Simulation summary

crystal & space group & case & functional & remark & ΔE$_{sub}$ [eV] \\
\hline
Mn4As6S3 & R3m & P substituting for As (site 2 of 4), 1 in 12 & SCAN & doubtful: it includes the strain energy of another functional's geometry & -0.3 \\
orthorhombic palladium monosilicide & - & Ga$_{Pd}$ center, 1/16 substitution & MACE-MPA-0 (machine-learned potential) & - & 1.9 \\